Simulation summary

When Ba2GdCu3O6 [P4/mmm] (temperature: 300) is calculated with HSE06 (remark: without scattering by spins), the lattice thermal conductivity in its best direction at 300 K by the Boltzmann equation in HSE06 is 4.65 W/(m K), the mean lattice thermal conductivity with one isotope of each element at 300 K by the Boltzmann equation in HSE06 is 3.75 W/(m K), the lattice thermal conductivity along a at 300 K by the Boltzmann equation in HSE06 is 4.65 W/(m K), the lattice thermal conductivity along b at 300 K by the Boltzmann equation in HSE06 is 4.65 W/(m K) and the lattice thermal conductivity along c at 300 K by the Boltzmann equation in HSE06 is 1.91 W/(m K).
We ran r2SCAN on the Mg-Pd-In compound Mg$_5$Pd$_2$In$_4$ [P2$_1$/c, monoclinic] and found that its volume is 20.8 Å³ per atom.
We ran G0W0@r²SCAN on Al$_2$MgGeN$_4$ [I$\bar{4}$2m, tetragonal] and found that its calculated excess of the least direct gap over the band gap by G0W0, before the exciton is 0.00 eV.
When Cd$_4$ZnTe$_5$ (cadmium zinc telluride) [R3m, rhombohedral] is calculated with r²SCAN+rVV10, harmonic, the lowest phonon among the waves that double the cell (negative if imaginary) by r2SCAN is 12 cm⁻¹, the highest phonon at Γ without the LO shift by r2SCAN is 185 cm⁻¹, the lowest optical phonon at Γ (negative if imaginary) by r2SCAN is 21 cm⁻¹, the mean phonon frequency by r2SCAN is 105 cm⁻¹, the zero-point energy by r2SCAN is 19.5 meV per atom and the ratio of the lowest phonon gap's upper edge to its lower (1 if there is no gap) by r2SCAN is 1.
When CaMg$_{30}$FeO$_{32}$ (calcium magnesium iron oxide) [P4/mmm, tetragonal] is calculated with r²SCAN+U, the density is 3.66 g/cm³ and the energy above competing phases is 19 meV/atom.
We ran HSE06 on Li$_{11}$TiP$_5$ (lithium titanium phosphide) [Cm, monoclinic] and found that its calculated band gap is 1.25 eV.
We ran r2SCAN on hafnium indium carbide MAX phase and found that its root-mean-square Fermi velocity is 7.15 10⁵ m/s, its plasma frequency along a is 4.94 eV, its plasma frequency along b is 4.94 eV and its plasma frequency along c is 2.07 eV.
When TlPbSe$_2$ (thallium lead selenide) [Pmmn, orthorhombic] is calculated with vdW-DF3-opt2, the energy of formation is -0.39 eV per atom.
When the (01$\bar{1}$8) surface plane of Cd$_2$SeS [R3m, rhombohedral] is calculated with r2SCAN, the surface energy is 0.40 J/m².
When Ga$_3$SiCN$_3$ [Pm, monoclinic] is calculated with HSE06+D3, the energy of formation is -0.61 eV per atom.
We ran r2SCAN on KBa4Sb3O [I4/mcm] and found that its shear modulus is 18 GPa and its Young's modulus is 45 GPa.
We ran r²SCAN+rVV10, from the Fermi surface on LiTi$_2$S$_4$ (lithium titanium sulfide) [C2/m, monoclinic] and found that its mean plasma frequency is 3.01 eV.